cyclo[C(CH2CH3)(SiH)CHCHCHCH]* dissociation to (EtCp)* and SiH* over Ru/Si-terminated RuSi(110) in the CsCl structure | harmonic transition-state theory on r²SCAN+rVV10//rev-vdW-DF2 (remark: the same calculation in rev-vdW-DF2 missed its lab check on barriers) | log₁₀ of the forward rate constant kf (s⁻¹) at 200 °C: 6.3 | log₁₀ of the forward rate constant kf (s⁻¹) at 300 °C: 7.6 | log₁₀ of the forward rate constant kf (s⁻¹) at 400 °C: 8.5 | base-10 logarithm of the per-site reverse rate constant in s⁻¹ at 300 °C and unit coverages: 8.8
clean Si(001)-2×1, strained by +1.5% in its plane, reaction C (adatom) + Si (top layer) → C (top layer) + Si (adatom) (an adatom's exchange into the top layer), 2.44 nm² cell | r²SCAN+rVV10 (remark: a bare dimer is flat rather than buckled in some state; on this stretched face a flat dimer may be lower) | zero point energy correction to the activation barrier from the path's start: -0.03 eV | ZPE correction to the reaction energy: -0.01 eV
Mo(110) (clean surface), reaction GaMe3 → C3H8Ga* + H* (by C-H scission; GaMe3 = trimethylgallium) at a full inhibitor layer of (dimethylamino)trimethylsilane (bound by SiMe3(NMe2) → SiC5H14N* + ½ H2; 2.0 per nm²), 1.54 nm² periodic slab, gas held at 10 Pa | transition-state theory on r²SCAN+rVV10 (remark: not checked against measurements; from a constrained structure, not a true saddle; other bonds change too; the inhibitors move aside, over an unknown barrier; the top may be a constrained point on the way into the layer; with estimated vibrations) | log₁₀ of the net reaction rate per surface site (s⁻¹) at 150 °C, side reactions ignored: -3.5 | log₁₀ of the net reaction rate per surface site (s⁻¹) at 250 °C, side reactions ignored: -2.8 | log₁₀ of the net reaction rate per surface site (s⁻¹) at 350 °C, side reactions ignored: -2.3
amorphous mixed oxide of indium, gallium and zinc in the atomic proportions 3:1:2, O atom (neighbours Zn at 1.90 Å (which has 4 O), In at 2.05 Å (5 O), In at 2.08 Å (6 O)), quenched structure 7, no defects | HSE06 ΔSCF on r²SCAN geometries (remark: not checked against measurements; a learned potential made the glass) | ΔBE(O 1s) relative to the O mean in the defect-free film: -0.23 eV
amorphous SiO2 with 4.1×10¹⁴ OH/cm², reaction C6H4N3* + H2O → benzotriazole + OH* at a full inhibitor layer of benzotriazole (bound by benzotriazole + OH* → C6H4N3* + H2O; 2.1 per nm²), slab cell with a surface area of 1.45 nm² | r²SCAN+rVV10 (remark: this method missed its lab check on layers' densities and losses; one patch of a glass that a learned potential made; the slab has a lower form) | final-state energy with products adsorbed, relative to reactants at infinite separation: -1.02 eV | net reaction energy with reactants and products at infinite separation: -0.25 eV | energy cost of desorbing the volatile by-product: 0.77 eV
amorphous ZrSiO4 with one added Cu atom, electron chemical potential at midgap | r²SCAN+rVV10 on r²SCAN geometries (remark: not checked against measurements; a learned potential made the glass) | energetically favored charge state: 1 e
SF4/m-HfO2(-111) adsorption system, fluorinated surface with 18.3 fluorine atoms/nm², intact molecule, surface coverage 0.76 nm^-2 | r²SCAN+rVV10 (remark: partly dissociated, with a bond stretched by over 18%; the surface is metastable, as it has a lower form; at best metastable, as a reacted form is lower in r2SCAN+rVV10; a bond of the surface opens) | q_ads (Bader, net): 0.08 e | vacuum level shift ΔE_vac due to adsorption: -0.94 eV
PtAl2 (platinum dialuminide) in Fm-3m, No. 225, Pt vacancy | r²SCAN + defect scattering theory (remark: not checked against measurements; spin-orbit coupling would change it) | Δρ0/c in the dilute limit: 7.15 μΩ cm per at.%
rocksalt-phase Al0.75Sc0.25N, O on 12.5% of anion sites, compensating cation vacancies on 4.17% of cation sites, no applied stress, one SQS realization with cell contents Al34Sc12N42O6 | DFT (LDA) (remark: the same calculation in r2SCAN+rVV10 missed its lab check) | energy relative to the wurtzite-type (B4) structure: 35.5 meV per formula unit
corundum (aluminum oxide), pair made of an Al vacancy and a N-on-O substitution, defect charge +4, C1 point symmetry | DFT-r2SCAN | shortest N–O bond length at the defect: 1.197 Å | net spin magnetic moment: 0 Bohr magnetons
β-silicon nitride, interstitial La (La_{i}) diffusion, path: the lowest for long-range travel along one line, charge +3 | DFT-r2SCAN (remark: not checked against measurements) | lowest eigenvalue of the saddle-point elastic dipole tensor relative to the orientation-averaged ground state (positive for lattice expansion): -2.4 eV | middle principal value of the elastic dipole difference between the transition state and the orientational average of the ground state, positive for expansion: 0.5 eV | maximum eigenvalue of the elastic dipole difference P_saddle − ⟨Pgs⟩, with ⟨ ⟩ the average over orientations (positive = expansive): 0.5 eV
gas-phase reaction WF4Cl2 → WF3Cl2 + F | CCSD(T)//PBE0-D3(BJ) | bond dissociation energy at 298 K (as an enthalpy): 421.9 kJ/mol
AlCl3 on hydroxylated wz-ZnO(0001) with 5.6 nm⁻² bridging OH, intact molecule, surface coverage 0.92 nm^-2 | RPBE-D3//r²SCAN+rVV10 (remark: not checked against measurements; partly dissociated, with a bond stretched by over 18%; the slab has an unscreened polarization field; at best metastable, as a reacted form is lower in r2SCAN+rVV10; a bond of the surface opens) | adsorption energy per half Al2Cl6 molecule consumed, free Al2Cl6 as reference: -2.93 eV
H adsorbed on clean Cu(110), coverage 16.7 nm⁻², A = 0.72 nm² per surface cell | rev-vdW-DF2//r²SCAN+rVV10 (remark: a rebuilt layer, which a real surface needn't reach; r2SCAN+rVV10 missed its lab check on level shifts) | work function (WF): 4.75 eV | ΔWF vs. unmodified surface: 0.02 eV
wurtzite GaN in P63mc, Sb on N's site, net spin 2 μB at charge +2 and 1 μB at charge +1 | DFT-HSE06 (remark: the spin is unsure; from an extrapolated curve; such barriers missed their lab check, and real ones can be far lower) | classical electron capture barrier at charge +2 from the configuration coordinate diagram: 1.98 eV | classical activation energy for hole capture at charge +1, from the CC diagram: 0.00 eV
amorphous mixed oxide of indium, gallium and zinc in the atomic proportions 4:2:3, In atom (bonded to 6 O; 3.47 Å from the defect) at an O vacancy (charge +2; the missing O was bonded to 3 In; nearest metals In at 2.3 Å, In at 2.4 Å, In at 2.7 Å, Ga at 3.0 Å and Zn at 3.1 Å) | DFT-r2SCAN (remark: such values missed their lab check, which had only other elements; a learned potential made the glass; includes a lasting rearrangement of the glass) | ¹¹⁵In nuclear quadrupole coupling constant (C_Q): -284 MHz | electric-field-gradient (EFG) asymmetry η: 0.61